Simulation summary

LAK on r²SCAN geometries run on InGaZnO₄ (amorphous, quench rate = 270 K/ps), In atom (bonded to 6 O; 3.81 Å from the defect) at an O vacancy holding two H (charge +2; as one H on metal and a hydroxyl; the missing O was bonded to 2 Ga and 1 Zn; nearest metals Ga at 1.8 Å, Zn at 1.9 Å, Ga at 2.4 Å, In at 2.8 Å and Zn at 3.6 Å) (remark: such values missed their lab check, which had only other elements; a learned potential made the glass; includes a lasting rearrangement of the glass) finished: indium-115 quadrupolar coupling C_Q = -131 MHz
r2SCAN run on amorphous indium gallium oxide with an atomic In:Ga ratio of 2:1, In atom (bonded to 6 O; to 7 O without the defect; 3.93 Å from the defect) at interstitial H (charge +1; as a hydroxyl; nearest metals Ga at 2.5 Å, Ga at 2.6 Å, Ga at 2.6 Å, In at 2.8 Å and In at 2.9 Å) (remark: such values missed their lab check, which had only other elements; a learned potential made the glass) finished: indium-115 quadrupolar coupling C_Q = -146 MHz, electric-field-gradient (EFG) asymmetry η = 0.87
HSE06 on r²SCAN geometries run on amorphous mixed oxide of indium, gallium and zinc in the atomic proportions 2:1:1, In atom (bonded to 6 O; 3.83 Å from the defect) at an O vacancy (charge +2; the missing O was bonded to 2 In and 1 Zn; nearest metals In at 2.5 Å, In at 2.5 Å, Zn at 2.6 Å, Ga at 2.7 Å and Ga at 3.4 Å) (remark: such values missed their lab check, which had only other elements; a learned potential made the glass) finished: indium-115 quadrupolar coupling C_Q = 134 MHz
LAK on r²SCAN geometries run on amorphous mixed oxide of indium, gallium and zinc in the atomic proportions 4:1:1, In atom (bonded to 6 O; 2.71 Å from the defect) at an O vacancy (charge 0; the missing O was bonded to 4 In; nearest metals In at 1.7 Å, In at 1.9 Å, In at 2.4 Å, In at 2.7 Å and In at 3.5 Å) (remark: such values missed their lab check, which had only other elements; a learned potential made the glass) finished: indium-115 quadrupolar coupling C_Q = 232 MHz
r2SCAN run on amorphous indium zinc oxide with an atomic In:Zn ratio of 1:1, In atom (bonded to 6 O; to 5 O without the defect; 3.50 Å from the defect) at interstitial H (charge -1; as H on metal; nearest metals In at 1.8 Å, Zn at 2.3 Å, Zn at 2.6 Å, Zn at 2.7 Å and In at 3.2 Å) (remark: such values missed their lab check, which had only other elements; a learned potential made the glass; usually not the lowest form at this charge) finished: indium-115 quadrupolar coupling C_Q = -301 MHz, electric-field-gradient (EFG) asymmetry η = 0.10
HSE06 on r²SCAN geometries run on amorphous mixed oxide of indium, gallium and zinc in the atomic proportions 4:2:3, In atom (bonded to 6 O at 2.09 to 2.23 Å), defect-free quenched configuration #5 (remark: such values missed their lab check, which had only other elements; a learned potential made the glass) finished: indium-115 quadrupolar coupling C_Q = -185 MHz
HSE06 on r²SCAN geometries run on amorphous mixed oxide of indium, gallium and zinc in the atomic proportions 10:1:1, In atom (bonded to 6 O; 2.89 Å from the defect) at interstitial H (charge +1; as a hydroxyl; nearest metals In at 2.5 Å, In at 2.6 Å, In at 2.6 Å, In at 2.9 Å and In at 3.1 Å) (remark: such values missed their lab check, which had only other elements; a learned potential made the glass) finished: indium-115 quadrupolar coupling C_Q = 329 MHz
HSE06 on r²SCAN geometries run on amorphous In-Zn oxide (In:Zn = 1:5), In atom (bonded to 6 O; 3.77 Å from the defect) at an O vacancy (charge 0; the missing O was bonded to 1 In and 3 Zn; nearest metals Zn at 1.7 Å, Zn at 1.8 Å, Zn at 2.1 Å, In at 2.2 Å and Zn at 2.9 Å) (remark: such values missed their lab check, which had only other elements; a learned potential made the glass; it may ionize in a larger cell; the sign means little, as η is near 1) finished: indium-115 quadrupolar coupling C_Q = 213 MHz
r2SCAN run on amorphous In-Ga-Zn oxide (In:Ga:Zn = 1:2:1), In atom (bonded to 6 O at 2.04 to 2.38 Å), defect-free, quenched sample 3 (remark: such values missed their lab check, which had only other elements; a learned potential made the glass) finished: indium-115 quadrupolar coupling C_Q = -335 MHz, electric-field-gradient (EFG) asymmetry η = 0.11
LAK on r²SCAN geometries run on amorphous mixed oxide of indium, gallium and zinc in the atomic proportions 5:1:6, In atom (bonded to 5 O at 2.06 to 2.22 Å), defect-free quenched configuration #1 (remark: such values missed their lab check, which had only other elements; a learned potential made the glass) finished: indium-115 quadrupolar coupling C_Q = -236 MHz
LAK on r²SCAN geometries run on amorphous mixed oxide of indium, gallium and zinc in the atomic proportions 3:1:2, In atom (bonded to 5 O; to 6 O without the defect; 3.42 Å from the defect) at an O vacancy holding two H (charge 0; as two H on metals; the missing O was bonded to 1 In, 1 Ga and 2 Zn; nearest metals Zn at 1.9 Å, Ga at 1.9 Å, Zn at 2.2 Å, In at 2.8 Å and Ga at 3.4 Å) (remark: such values missed their lab check, which had only other elements; a learned potential made the glass) finished: indium-115 quadrupolar coupling C_Q = 216 MHz
LAK on r²SCAN geometries run on amorphous indium gallium oxide with an atomic In:Ga ratio of 3:1, In atom (bonded to 5 O at 2.07 to 2.29 Å) (the higher in coupling of 2 such), defect-free quenched configuration #2 (remark: such values missed their lab check, which had only other elements; a learned potential made the glass) finished: indium-115 quadrupolar coupling C_Q = 225 MHz
HSE06 on r²SCAN geometries run on amorphous mixed oxide of indium, gallium and zinc in the atomic proportions 1:3:2, In atom (bonded to 6 O at 2.16 to 2.30 Å), defect-free quenched configuration #1 (remark: such values missed their lab check, which had only other elements; a learned potential made the glass) finished: indium-115 quadrupolar coupling C_Q = 130 MHz
r2SCAN run on amorphous In-Ga-Zn oxide (In:Ga:Zn = 2:2:1), In atom (bonded to 5 O at 2.09 to 2.23 Å) (the lower in coupling of 2 such), defect-free, quenched sample 5 (remark: such values missed their lab check, which had only other elements; a learned potential made the glass; the sign means little, as η is near 1) finished: indium-115 quadrupolar coupling C_Q = 171 MHz, electric-field-gradient (EFG) asymmetry η = 0.96
LAK on r²SCAN geometries run on amorphous In-Zn oxide (In:Zn = 5:1), In atom (bonded to 6 O; 2.55 Å from the defect) at interstitial H (charge -1; as a hydroxyl; nearest metals Zn at 2.1 Å, In at 2.5 Å, In at 2.5 Å, In at 2.6 Å and In at 3.2 Å) (remark: such values missed their lab check, which had only other elements; a learned potential made the glass; it may ionize in a larger cell; metals trap two of the electrons, and in HSE06 such forms are almost never as stable as charge +1) finished: indium-115 quadrupolar coupling C_Q = 316 MHz
r2SCAN run on In₂O₃ with an amorphous structure, In atom (bonded to 5 O; 3.35 Å from the defect) at an O vacancy holding one H (charge +1; as H on metal; the missing O was bonded to 3 In; nearest metals In at 1.9 Å, In at 2.3 Å, In at 2.4 Å, In at 3.4 Å and In at 4.0 Å) (remark: such values missed their lab check, which had only other elements; a learned potential made the glass; the sign means little, as η is near 1) finished: indium-115 quadrupolar coupling C_Q = 182 MHz, electric-field-gradient (EFG) asymmetry η = 0.97